Q: What does r²SCAN+rVV10 give for CsPb2F5 [I4/mmm]?
A: The in-plane electron effective mass m*$_{ab}$ is 0.34 m₀ and the electron effective mass along c is 0.98 m₀.

Q: What does r²SCAN+rVV10 give for HgNpGeI$_{6}$ [P312, trigonal]?
A: The in-plane electron effective mass m*$_{ab}$ is 17 m₀ and the electron effective mass along c is 20 m₀.

Q: What does r²SCAN+rVV10 give for TlGeI$_{3}$ [Pnma, orthorhombic]?
A: The electron effective mass along b is 0.20 m₀, the m$_{e}$* along a is 0.50 m₀ and the electron effective mass along c is 0.81 m₀.

Task: estimate the r2SCAN result for CaTi$_{2}$O$_{5}$ [Pbam, orthorhombic].
Answer: electron effective mass along c 0.91 m₀, m$_{e}$* along a 13 m₀ and electron effective mass along b 15 m₀

Task: estimate the r2SCAN result for Ba$_{3}$CdPtO$_{6}$ [R$\bar{3}$c, rhombohedral].
Answer: in-plane electron effective mass m*$_{ab}$ 3.6 m₀ and electron effective mass along c 2.5 m₀

Q: What does r²SCAN+rVV10 give for IrF$_{4}$ (iridium(IV) fluoride) [P2$_{1}$/c, monoclinic]?
A: The electron effective mass along c is 12 m₀ and the electron effective mass along b is 14 m₀.

Task: estimate the r²SCAN+rVV10 result for C$_{9}$H$_{10}$NO$_{12}$Tb [P$\bar{1}$, triclinic].
Answer: electron effective mass along b 2.8 m₀

Q: What does r²SCAN+rVV10 give for C$_{10}$H$_{11}$BrO [P2$_{1}$, monoclinic]?
A: The electron effective mass along b is 1.6 m₀, the m$_{e}$* at 2° from a is 9.9 m₀ and the electron m* at 2° relative to the a–b plane normal is 37 m₀.

Q: What does r²SCAN+rVV10 give for C$_{15}$H$_{20}$N$_{4}$ [C2/m, monoclinic]?
A: The conduction-band effective mass 6° off the bc-plane normal is 12 m₀, the electron effective mass along b is 15 m₀ and the electron mass 6° off the c-axis is 40 m₀.

Task: estimate the r2SCAN result for Cs2U2W2O13 [P-1].
Answer: effective mass of electrons in the [01$\bar{1}$] direction 1.2 m₀ and electron effective mass m$_{e}$* at 4° to [011] 2.1 m₀

Task: estimate the r2SCAN result for Sr$_{2}$RhTeO$_{6}$ [C2/m, monoclinic].
Answer: electron effective mass along b 14 m₀, electron mass 5° off the c-axis 18 m₀ and conduction-band effective mass 5° off the bc-plane normal 49 m₀

Task: estimate the r²SCAN+rVV10 result for BaCaZnSe$_{3}$ [Cmcm, orthorhombic].
Answer: m$_{e}$* along a 0.25 m₀, electron effective mass along b 0.63 m₀ and electron effective mass along c 0.83 m₀

Task: estimate the r2SCAN result for Sr$_{3}$Ta$_{2}$O$_{8}$ [C2/c, monoclinic].
Answer: electron effective mass along b 2.2 m₀, conduction-band effective mass 9° off the bc-plane normal 3.6 m₀ and electron mass 9° off the c-axis 4.8 m₀

Task: estimate the r²SCAN+rVV10 result for CuBe2Cl6 [C2/c].
Answer: electron effective mass along b 8.3 m₀ and m$_{e}$* at 6° from a 10 m₀

Task: estimate the r²SCAN+rVV10 result for C$_{8}$H$_{8}$B$_{2}$F$_{4}$ [P2$_{1}$/c, monoclinic].
Answer: electron effective mass along b 1.8 m₀, electron mass 2° off the c-axis 2.4 m₀ and conduction-band effective mass 2° off the bc-plane normal 32 m₀

Q: What does r²SCAN+rVV10 give for GeAsP [P2$_{1}$, monoclinic]?
A: The electron mass 2° off the c-axis is 0.24 m₀ and the m$_{e}$* perpendicular to that axis is 0.31 m₀.

Q: What does r2SCAN give for Rb$_{3}$K$_{2}$TlF$_{6}$ [C2/m, monoclinic]?
A: The electron effective mass along b is 0.41 m₀, the electron effective mass along c is 2.3 m₀ and the effective electron mass along a* is 24 m₀.

Task: estimate the r2SCAN result for MgPtSc2O6 [R-3].
Answer: in-plane electron effective mass m*$_{ab}$ 8.1 m₀ and electron effective mass along c 1.5 m₀

Q: What does r2SCAN give for Ca2MgReN4 [Pmn21]?
A: The electron effective mass along c is 2.1 m₀, the m$_{e}$* along a is 2.6 m₀ and the electron effective mass along b is 2.7 m₀.

Task: estimate the r²SCAN+rVV10 result for GeS (germanium(II) sulfide) [P6$_{3}$mc, hexagonal].
Answer: in-plane electron effective mass m*$_{ab}$ 0.37 m₀ and electron effective mass along c 0.43 m₀

Q: What does r2SCAN give for Cr$_{2}$Se$_{3}$ (dichromium triselenide) [R$\bar{3}$c, rhombohedral]?
A: The in-plane electron effective mass m*$_{ab}$ is 1.8 m₀ and the electron effective mass along c is 0.92 m₀.

Task: estimate the r2SCAN result for Ra$_{3}$In$_{2}$O$_{5}$F$_{2}$ [I4/mmm, tetragonal].
Answer: in-plane electron effective mass m*$_{ab}$ 0.24 m₀ and electron effective mass along c 0.57 m₀

Q: What does r²SCAN+rVV10 give for SrAs$_{4}$ [P4$_{1}$2$_{1}$2, tetragonal]?
A: The in-plane electron effective mass m*$_{ab}$ is 0.88 m₀ and the electron effective mass along c is 0.55 m₀.

Task: estimate the r²SCAN+U+rVV10 result for Bi2FeO(SeO3)2Cl3 [P21/m].
Answer: electron effective mass along b 29 m₀